Calculated properties

Calculations on the aqueous cleavage of the Si-Ge bond of Si(OH)-Ge at a corner of a ten-atom cage cut from silicon and capped with H, as on a (111) face, with Si elsewhere (a cluster model of SiGe) by water (3 further explicit waters, in pure water, direct path with no adduct) with r2SCAN-D4/SMD//B3LYP-D4 (remark: this method missed its lab check; the change with temperature is unreliable; ωB97M-V's barriers for Ge and SiGe are far above those from measured etch rates) yield a per-bond log10 TST rate (rate in s⁻¹) in water alone at T = 80 °C of 1.1 and a per-bond log10 TST rate (rate in s⁻¹) in water alone at T = 160 °C of 1.7.